formula; symmetry; case; method; remark; result
Ta-W compound Ta3W5; Im-3m, #229; -; DFT-PBEsol; -; "density of states within about 0.2 eV of the Fermi level 0.476 states/eV per atom; shear modulus (Hill average) 109.9 GPa; Young's modulus (Hill average) 291.6 GPa; elastic constant C11 445.7 GPa; elastic constant C12 198.5 GPa; elastic constant C44 101.6 GPa"
SrMg2P2 (strontium magnesium phosphide); P-3m1, #164; +2.4% uniaxial strain along [0001]; DFT-r2SCAN; -; "energy relative to the unstrained cell 4.000 meV/atom; uniaxial stress, positive in tension 2.345 GPa"
Nb3SnS7Se; P3m1; -; rVV10; without LO-TO splitting; top optical phonon 360 cm⁻¹
Rh-Pt compound RhPt5; C2/m, #12; -; DFT-r2SCAN; -; "density 19.85 g/cm³; mean distance to the nearest neighbour 2.744 Å; lattice constant a 9.172 Å; lattice constant b 2.770 Å; lattice constant c 7.846 Å; β of the conventional cell 115.2 °"
ZnPbSn2P3Sb; P1, #1; +1% biaxial strain in the (100) plane; DFT-PBEsol; without LO-TO splitting; top optical phonon 327 cm⁻¹
In3AlSbPAs2; Cm, #8; -; DFT-PBEsol; -; bulk modulus 57 GPa
W2GaC; R3m; -; DFT-r2SCAN; -; energy of formation 0.09 eV per atom
LaPdP (lanthanum palladium phosphide); F-43m, #216; -; AM05; without LO-TO splitting; top optical phonon 196 cm⁻¹
Co-Au-In compound CoAuIn4; P4/mmm, #123; -; DFT-HSE06; -; energy of formation 0.00 eV per atom
AgCu3O2 (silver copper oxide); P2, #3; -; DFT-r2SCAN; -; hole mass (harmonic mean over directions) 0.480 m_e
Zr-Ir-Pt compound ZrIr2Pt; P4/mmm, #123; -; DFT-PBEsol; -; "lowest optical phonon at the zone centre (negative if imaginary) 132.7 cm⁻¹; resistivity from phonons at 300 K (in the basal plane) 7.786 μΩ cm; resistivity from phonons at 300 K (along c) 8.610 μΩ cm; electron-phonon coupling constant λ 0.228; electrons' mean free path at 300 K 15.54 nm"
W2Mo2GeSi7; P4mm, #99; -; r2SCAN+SOC; -; density of states within about 0.4 eV of the Fermi level 0.101 states/eV per atom
GaAl3N3P; Cm, #8; +1.5% biaxial strain in the (010) plane; DFT-HSE06; -; "energy relative to the unstrained cell 5.514 meV/atom; mean in-plane stress, positive in tension 4.535 GPa"
Mg4Hg2Se4TeS; Cm, #8; -; DFT-r2SCAN; without LO-TO splitting; top optical phonon 336 cm⁻¹
Sc6Tl2InS3 (scandium thallium indium sulfide); C2/m, #12; -; r2SCAN+rVV10; -; calculated band gap 0.00 eV
Dy-Ti-Co compound DyTi2Co2; I4/mmm, #139; +1.5% uniaxial strain along [100], other dimensions held; DFT-r2SCAN; -; "spin polarisation near the Fermi level -40.57 %; largest spin moment on one atom 4.780 μB; uniaxial stress, positive in tension 2.746 GPa"